Calculated properties

monoclinic YPd$_{4}$Sn$_{3}$ in #6 by r2SCAN → DOS at E$_{F}$ with SOC 0.37 per eV per atom